Compound; Case; Method; Remark; Result
m-HfO2; complex formed by W incorporated on the Hf sublattice and La incorporated on the Hf sublattice, charge +2, spin 1/2, about C1 symmetry, nucleus: O with 3 Hf at 2.04 to 2.14 Å, 2.83 Å from the atom with the most spin; HSE; -; "isotropic part of the ¹⁷O hyperfine tensor -2.67 MHz; anisotropic part b of the ¹⁷O hyperfine interaction (A∥ = a_iso + 2b) -2.88 MHz; ∫(ρ↑ − ρ↓) dV over the atom's Voronoi cell 0.016 electrons; p-orbital spin population in the atom's PAW sphere 0.014 electrons"
theta-Al2O3; complex formed by an O monovacancy and Mg incorporated on the Al sublattice, charge 0, spin 1/2, on the O site with 3 Al at a mean 1.83 Å and the Al site with 6 O at a mean 1.93 Å, about C1 symmetry, nucleus: O with 3 Al at 1.74 to 1.89 Å, 1.74 Å from the atom with the most spin, the lower in isotropic coupling's size of 2 such; HSE; this charge is never the stable one; "isotropic part of the ¹⁷O hyperfine tensor -31.1 MHz; anisotropic part b of the ¹⁷O hyperfine interaction (A∥ = a_iso + 2b) -6.16 MHz; ¹⁷O quadrupolar coupling constant CQ 4.05 MHz; asymmetry parameter η 0.32; ∫(ρ↑ − ρ↓) dV over the atom's Voronoi cell 0.038 electrons; atomic s spin population ρs (PAW sphere) 0.004 electrons"